Compound, Symmetry, Theory, Result
rhombohedral Ba1 Bi2 Cd1 In1, "R-3m, #166", DFT (r2SCAN), cell volume per atom 36.5 A^3/atom
Os3CuAl6, P4/mmm, DFT (r2SCAN), bulk elastic modulus 198 GPa